Simulation summary

HZO (HfZrO₄) (Pc, monoclinic), V_Zr–W_Hf center, ordered alloy / r²SCAN (remark: the host may rearrange around W_Hf–v_Zr(+1); the host may rearrange around v_Zr(-1); v_Zr can rearrange into a lower defect; a level of W_Hf–v_Zr may be missing) / association energy for W_Hf²⁺ + V_Zr⁻ → (W_Hf-V_Zr)⁺ (positive = bound) 0.87 eV